Simulation summary

## Co6 Fe4 Mn1 Ni4 Pd1 (space group Fmmm)
PBEsol results
mean nearest-neighbour (NN) distance of palladium for a coordination number of 12: 2.540 angstrom